Simulation summary

crystal & theory & remark & result \\
\hline
Al(110)/KNbO₃(010) & r²SCAN+rVV10 & - & shortest distance across 1.75 Å; interface dipole 0.0406 eV \\
Fm-3m Co2FeGa(110) on Fd-3m Mg2GeO4(110) & r²SCAN+rVV10 & - & shortest distance across 1.83 Å; interface dipole -0.673 eV \\
HoTe(100)/KCl(100), lattice match 2 & r²SCAN+rVV10 & this method failed a lab check: work of separation & work of separation 0.257 J/m² \\
Fm-3m NaCl(100) on I41/a BaMoO4(001) & r²SCAN+rVV10 with HSE06 band edges & - & valence offset (film less substrate) 0.173 eV; conduction offset (film less substrate) 1.33 eV \\
TbMg(100)/YCuS₂(101) & r²SCAN+rVV10 & - & shortest distance across 2.81 Å; interface dipole -0.888 eV \\
ZrN(100)/Cs₂ZrCl₆(100) & r²SCAN+rVV10 & this method failed a lab check: work of separation & work of separation 0.284 J/m² \\
Zn0.75Mg0.25Se/Hg0.3125Mg0.6875S0.9375Te0.0625 on GaAs(001) & HSE06 + SOC & - & electron barrier from the first layer into the second -0.557 eV; hole barrier from the first layer into the second 0.249 eV; theoretical first layer's gap 2.54 eV; theoretical second layer's gap 2.24 eV \\
Zr₀.₇Be₀.₃O₁.₇–4H-SiC interface & r²SCAN with hybrid band edges & a learned potential made the glass; this method failed a lab check: barrier for electrons & electron barrier 0.634 eV \\